Computed values

ScVB2 in Pmn21, (100) surface, 9.2 Å film by GGA-PBEsol -> mean nearest-neighbour distance 2.006 Å, extent of the slab's atomic coordinates along the surface normal 8.183 Å, separation of the closest pair of atoms 1.711 Å